Computed values

r²SCAN+rVV10//rev-vdW-DF2 run on gaseous CuC14H25N2O in the saturated vapor over solid Cu2(C14H25N2O)2 (C14H25N2O has SMILES COC(=NC1CCCCC1)[N-]C1CCCCC1), P21/c phase, molecular solid, 2 formula units in each primitive cell (remark: the same calculation in rev-vdW-DF2 missed its lab check on differences between like compounds; melting and decomposition are ignored; a very soft mode may overstate the entropy and pressure) finished: mole fraction (at the temperature where the vapor pressure is 1 Torr) = 4.6e-17